the reaction N2* → 2 N* on Si-terminated C49-TiSi2(021) (axes a < c < b) / harmonic transition-state theory on r²SCAN+rVV10//rev-vdW-DF2 (remark: the same calculation in rev-vdW-DF2 missed its lab check on barriers) / log₁₀ of the forward rate constant k_f (s⁻¹) at 200 °C 12.1 / log₁₀ of the forward rate constant k_f (s⁻¹) at 300 °C 12.3 / log₁₀ of the forward rate constant k_f (s⁻¹) at 400 °C 12.4 / lg(k_rev/s⁻¹) at 300 °C, site-normalised, unit coverages -10.4 / reactive sticking coefficient at 300 °C (log10) -1.8